Q: What does DFT (PBEsol) give for the (11$\bar{2}$0) face of rhombohedral nickel trialuminide (R$\bar{3}$m) (7.2 Å film)?
A: The density of states within about 0.2 eV of the Fermi level is 0.484 states/eV per atom.